With r2SCAN meta-GGA, we obtain for BaSrTi2O6 (space group P4/mmm, tetragonal) a ρ_calc of 5.61 g/cm³, a formation energy with respect to competing phases of 5 meV per atom and an E_coh per atom of 6.45 eV atom⁻¹.
With r2SCAN meta-GGA, we obtain for TbAgPb (space group P6_3mc, hexagonal) a ρ_calc of 10.58 g/cm³, a formation energy with respect to competing phases of -68 meV per atom and a total density of states (TDOS) at EF of 0.13 per eV per atom.
Calculations on PdHg (space group P213) with r2SCAN meta-GGA yield a ρ_calc of 14.08 g/cm³, a formation energy with respect to competing phases of 74 meV per atom, an E_coh per atom of 2.43 eV atom⁻¹ and a total density of states (TDOS) at EF of 0.41 per eV per atom. When PdHg (potarite, P4/mmm) is measured, the density is 15.09 g/cm³ (calculated from cell, X-ray).
Calculations on Ca3Cu8Sn4 (space group P63mc) with r2SCAN meta-GGA yield a ρ_calc of 6.67 g/cm³, a formation energy with respect to competing phases of 5 meV per atom, an E_coh per atom of 3.67 eV atom⁻¹ and a total density of states (TDOS) at EF of 0.37 per eV per atom.
Calculations on BiSc6Se5 (space group C2/m, monoclinic) with r2SCAN meta-GGA yield a ρ_calc of 5.63 g/cm³, a formation energy with respect to competing phases of 54 meV per atom, an E_coh per atom of 4.87 eV atom⁻¹ and a total density of states (TDOS) at EF of 0.54 per eV per atom.
With r2SCAN meta-GGA, we obtain for NiHf2N2 (space group P-3m1) a ρ_calc of 10.33 g/cm³, a formation energy with respect to competing phases of 532 meV per atom, an E_coh per atom of 6.42 eV atom⁻¹ and a total density of states (TDOS) at EF of 0.32 per eV per atom.
Calculations on TiFe2Co5 (space group Pbam, orthorhombic) with r2SCAN meta-GGA yield a ρ_calc of 8.05 g/cm³, a formation energy with respect to competing phases of 80 meV per atom, an E_coh per atom of 4.84 eV atom⁻¹ and a total density of states (TDOS) at EF of 0.51 per eV per atom.
With r2SCAN meta-GGA, we obtain for Ti4CN3 (space group I4/mmm) a ρ_calc of 5.29 g/cm³, a formation energy with respect to competing phases of -3 meV per atom, an E_coh per atom of 6.82 eV atom⁻¹ and a total density of states (TDOS) at EF of 0.31 per eV per atom.
Calculations on Pb3Te2Se (space group P-3m1, trigonal) with r2SCAN+rVV10 yield a ρ_calc of 8.19 g/cm³, a formation energy with respect to competing phases of 6 meV per atom and an E_coh per atom of 3.38 eV atom⁻¹.
With r2SCAN meta-GGA, we obtain for CaPdCu (space group Pnma, orthorhombic) a ρ_calc of 6.13 g/cm³, a formation energy with respect to competing phases of 67 meV per atom, an E_coh per atom of 3.78 eV atom⁻¹ and a total density of states (TDOS) at EF of 0.33 per eV per atom.
Calculations on CoIr2Te6 (space group C2/m) with r2SCAN meta-GGA yield a ρ_calc of 9.44 g/cm³, a formation energy with respect to competing phases of 12 meV per atom, an E_coh per atom of 3.90 eV atom⁻¹ and a total density of states (TDOS) at EF of 0.26 per eV per atom.
With r2SCAN meta-GGA, we obtain for Pt5ZnP (space group P4/mmm, tetragonal) a ρ_calc of 16.96 g/cm³, a formation energy with respect to competing phases of -44 meV per atom, an E_coh per atom of 5.20 eV atom⁻¹ and a total density of states (TDOS) at EF of 0.40 per eV per atom.
Calculations on Ba2AgCd (space group Amm2, orthorhombic) with r2SCAN meta-GGA yield a ρ_calc of 5.35 g/cm³, a formation energy with respect to competing phases of 25 meV per atom, an E_coh per atom of 2.28 eV atom⁻¹ and a total density of states (TDOS) at EF of 0.80 per eV per atom.
With r2SCAN meta-GGA, we obtain for Ba2Zn(PO4)2 (space group P-3m1, trigonal) a ρ_calc of 4.31 g/cm³, a formation energy with respect to competing phases of 112 meV per atom and an E_coh per atom of 5.41 eV atom⁻¹.
Calculations on CrFe15P64 (space group C2, monoclinic) with r2SCAN meta-GGA yield a ρ_calc of 4.20 g/cm³, a formation energy with respect to competing phases of 35 meV per atom and an E_coh per atom of 3.94 eV atom⁻¹.
Calculations on AcPt2Al (space group Pnma, orthorhombic) with r2SCAN meta-GGA yield a ρ_calc of 12.20 g/cm³, a formation energy with respect to competing phases of -34 meV per atom, an E_coh per atom of 5.84 eV atom⁻¹ and a total density of states (TDOS) at EF of 0.52 per eV per atom.
With r2SCAN meta-GGA, we obtain for Mg2AlCr3S8 (space group R-3m, rhombohedral) a ρ_calc of 3.07 g/cm³, a formation energy with respect to competing phases of 1 meV per atom and an E_coh per atom of 4.22 eV atom⁻¹.
Calculations on Ba16PrSc7Mo8O48 (space group Fmmm, orthorhombic) with r2SCAN+U yield a ρ_calc of 6.19 g/cm³ and a formation energy with respect to competing phases of 9 meV per atom.
With r2SCAN meta-GGA, we obtain for BiScSe3 (space group P21/m) a ρ_calc of 5.75 g/cm³, a formation energy with respect to competing phases of 28 meV per atom and an E_coh per atom of 3.95 eV atom⁻¹.
With r2SCAN meta-GGA, we obtain for Ta4Os (space group I4/m, tetragonal) a ρ_calc of 17.78 g/cm³, a formation energy with respect to competing phases of 21 meV per atom, an E_coh per atom of 8.27 eV atom⁻¹ and a total density of states (TDOS) at EF of 0.54 per eV per atom.
Calculations on Sr2AgScO4 (space group P4/mmm) with r2SCAN meta-GGA yield a ρ_calc of 4.84 g/cm³, a formation energy with respect to competing phases of 75 meV per atom and an E_coh per atom of 5.42 eV atom⁻¹.
With r2SCAN+rVV10, we obtain for stannite Ag2ZnSiSe4 (space group I-42m, tetragonal) a ρ_calc of 5.46 g/cm³, a formation energy with respect to competing phases of 47 meV per atom and an E_coh per atom of 3.37 eV atom⁻¹.
Calculations on Ba6PtAu (space group P-31c, trigonal) with r2SCAN meta-GGA yield a ρ_calc of 4.86 g/cm³, a formation energy with respect to competing phases of 6 meV per atom, an E_coh per atom of 3.16 eV atom⁻¹ and a total density of states (TDOS) at EF of 0.68 per eV per atom.
Calculations on NdAsO4 (space group P21/c) with r2SCAN meta-GGA yield a ρ_calc of 5.89 g/cm³ and a formation energy with respect to competing phases of 9 meV per atom.
With r2SCAN+rVV10, we obtain for Sr4Se3S (space group R-3m, rhombohedral) a ρ_calc of 4.34 g/cm³, a formation energy with respect to competing phases of 4 meV per atom and an E_coh per atom of 4.77 eV atom⁻¹.
Calculations on GaAlO3 (space group R32, rhombohedral) with r2SCAN meta-GGA yield a ρ_calc of 5.30 g/cm³, a formation energy with respect to competing phases of 20 meV per atom and an E_coh per atom of 5.67 eV atom⁻¹.
With r2SCAN meta-GGA, we obtain for WPd4 (space group R-3m, rhombohedral) a ρ_calc of 13.45 g/cm³, a formation energy with respect to competing phases of 102 meV per atom, an E_coh per atom of 4.87 eV atom⁻¹ and a total density of states (TDOS) at EF of 1.08 per eV per atom.
Calculations on Sr2SmNbO6 (space group P21/c) with HSE06 hybrid DFT yield a ρ_calc of 5.92 g/cm³ and a formation energy with respect to competing phases of 5 meV per atom.
Calculations on imiterite (Ag2HgS2) with r2SCAN+rVV10 yield a ρ_calc of 7.88 g/cm³, a formation energy with respect to competing phases of -4 meV per atom and an E_coh per atom of 2.81 eV atom⁻¹. In experiments on it, the density is 7.846 g/cm³ (imiterite, calculated from cell, X-ray).
Calculations on 2H-TaSe2 (space group P63/mmc) (no spin) with r2SCAN+rVV10 yield a ρ_calc of 8.50 g/cm³, an E_coh per atom of 5.51 eV atom⁻¹ and a total density of states (TDOS) at EF of 0.806 per eV per atom. As measured, TaSe2 (2H, P63/mmc) has a density of 8.66 g/cm³.
Calculations on AlSb7(PO4)8 (space group Cm, monoclinic) with rev-vdW-DF2 yield a ρ_calc of 4.11 g/cm³ and a formation energy with respect to competing phases of 29 meV per atom.
Calculations on Mg18Hg17SnS36 (space group C2, monoclinic) with r2SCANh yield a ρ_calc of 4.86 g/cm³ and a formation energy with respect to competing phases of 49 meV per atom.